mBEEF gives Sn_Al (site 4 of 4) in trigonal WMoCuAl₉ (space group P312) (1 out of 27) a density of states within about 0.4 eV of the Fermi level of 0.441 states/eV per atom.
PBEsol gives Ti substituting for Mn in Ge2MnSe4 (space group R-3m) (1 in 4) a density of states within about 0.4 eV of the Fermi level of 0.362 states/eV per atom, a spin polarisation near the Fermi level of 36.61 %, a net spin moment of the cell of 10.65 μB and a largest spin moment on one atom of 3.923 μB.
HSE06 gives Cd_In in hexagonal Y₃Rh₂AuIn₃ (space group P6̄2m) (5.56% Cd-doped) a density of states within about 0.4 eV of the Fermi level of 0.524 states/eV per atom.
optB88-vdW predicts that P substituting for S (site 1 of 7) in Ta2Sn2S7Se (space group P3m1) (1 in 28) has a density of states within about 0.4 eV of the Fermi level of 0.340 states/eV per atom.
LDA predicts that orthorhombic lanthanum monosilicide (space group Cmcm) has a density of states within about 0.4 eV of the Fermi level of 0.675 states/eV per atom.
r2SCAN predicts that monoclinic Sr₂HfIrO₆ (space group C2/m) has a density of states within about 0.4 eV of the Fermi level of 0.332 states/eV per atom, a spin polarisation near the Fermi level of -60.89 % and a largest spin moment on one atom of 0.520 μB.
r2SCAN gives tetragonal CaTiNbIr₂ (space group I4̄m2) a density of states within about 0.4 eV of the Fermi level of 0.606 states/eV per atom.
r²SCAN+SOC predicts that Zn_In in tetragonal Ca₂Au₃InGa₄ (space group P4̄m2) (1 out of 4) has a density of states within about 0.4 eV of the Fermi level of 0.375 states/eV per atom.
r²SCAN+D3(BJ) gives Si substituting for C in Ti2GaC MAX phase (space group P63/mmc) (25% Si) a density of states within about 0.4 eV of the Fermi level of 0.503 states/eV per atom.
r²SCAN+D3(BJ) gives tetragonal MgSc₂Sn (space group P4/mmm) a density of states within about 0.4 eV of the Fermi level of 0.892 states/eV per atom.
PBEsol gives Al_Ga (8-fold site) in orthorhombic Y₂Pt₄NiGa₃ (space group C222) (1 out of 9) a density of states within about 0.4 eV of the Fermi level of 0.544 states/eV per atom.
TASK predicts that D022 VPd3 (space group I4/mmm) has a density of states within about 0.4 eV of the Fermi level of 0.870 states/eV per atom, a spin polarisation near the Fermi level of 46.78 % and a largest spin moment on one atom of 2.270 μB.
r²SCAN-L predicts that cubic Ti₆PdIn (space group Pm3̄) has a density of states within about 0.4 eV of the Fermi level of 1.296 states/eV per atom.
HSE06 gives V_Zr (q = 0) in hexagonal Mg₃Zr (space group P6₃/mmc) (24-site supercell) a density of states within about 0.4 eV of the Fermi level of 0.542 states/eV per atom.
HSE12s predicts that In_Ag (q = 0) (site 3 of 3) in orthorhombic Au₅Ag₃In₆Sn₂ (space group Pmm2) (32-site supercell) has a density of states within about 0.4 eV of the Fermi level of 0.271 states/eV per atom.
vdW-DF2 predicts that Al_Fe in cubic Sc₂FePt (space group Fm3̄m) (1 out of 8) has a density of states within about 0.4 eV of the Fermi level of 0.734 states/eV per atom, a spin polarisation near the Fermi level of -10.41 % and a largest spin moment on one atom of 1.068 μB.
PBEsol predicts that Bi substituting for Te in AgCu2SbTe4 (space group I-42m) (1 in 20) has a density of states within about 0.4 eV of the Fermi level of 0.377 states/eV per atom.
PBEsol gives Au_Rh (next to 2 Cu, 6 Mg and 6 Rh) in monoclinic Mg₅Rh₆Cu (space group C2/m) (1 out of 12) a density of states within about 0.4 eV of the Fermi level of 0.791 states/eV per atom.
HSE06 predicts that v_Au (q = 0) in orthorhombic V₂AuS₄ (space group Imm2) (35-site supercell) has a density of states within about 0.4 eV of the Fermi level of 0.418 states/eV per atom.
PBEsol predicts that monoclinic Sc₅CNCl₇ (space group Cm) (middle pair) has a density of states within about 0.4 eV of the Fermi level of 0.233 states/eV per atom and an interaction energy of the pair (negative for attraction) of -0.088 eV.
SG4 predicts that V_W (q = 0) in rhombohedral Ti₄WC₄N (space group R3̄m) (40-site supercell) has a density of states within about 0.4 eV of the Fermi level of 0.278 states/eV per atom.
SOGGA gives Srᵢ (q = 0) in hexagonal SrCu₃Ge₂ (space group P6₃/mmc) (36-site supercell) a density of states within about 0.4 eV of the Fermi level of 0.383 states/eV per atom.
rSCAN gives Zr_W (site 1 of 3) in hexagonal W₅Mo₂C₇ (space group P6̄m2) (20% Zr-doped) a density of states within about 0.4 eV of the Fermi level of 0.300 states/eV per atom.
rev-vdW-DF2 gives cubic BaIr₂ (space group P4₃32) a density of states within about 0.4 eV of the Fermi level of 0.608 states/eV per atom.
WC gives tetragonal La₂ScPd₄Sb₃ (space group P4̄m2) a density of states within about 0.4 eV of the Fermi level of 0.535 states/eV per atom.
HSE06 gives V_Au (q = 0) (site 3 of 5) in hexagonal PtAu₁₅ (space group P6̄m2) (32-site supercell) a density of states within about 0.4 eV of the Fermi level of 0.271 states/eV per atom.
HSE06 predicts that Br_S (site 1 of 2) in monoclinic La₄PtSeS₂ (space group P2/m) (1 out of 8) has a density of states within about 0.4 eV of the Fermi level of 0.487 states/eV per atom.
PBEsol predicts that trigonal Ti₆Ta₂Mo (space group P3̄) has a density of states within about 0.4 eV of the Fermi level of 1.214 states/eV per atom.
TM gives N_O in hexagonal BaAuO₂ (space group P6₃/mmc) (1 out of 16) a density of states within about 0.4 eV of the Fermi level of 1.095 states/eV per atom.
rev-vdW-DF2 gives Al_Ga (q = 0) in trigonal CoGa₂Al₆ (space group P31m) (54-site supercell) a density of states within about 0.4 eV of the Fermi level of 0.282 states/eV per atom.
HSE06 predicts that As_S in tetragonal NiRh₂S₄ (space group I4₁/amd) (1 out of 16) has a density of states within about 0.4 eV of the Fermi level of 0.412 states/eV per atom.
HSE06 predicts that As substituting for Si in ScCu2Si (space group Cmcm) (1 in 8) has a density of states within about 0.4 eV of the Fermi level of 0.298 states/eV per atom.